DFT results

HgP2 (mercury phosphide) [P43212], (0 0 1) surface, 9.8 Å film
functional: HSEsol
CBM depth below vacuum: 3.31 eV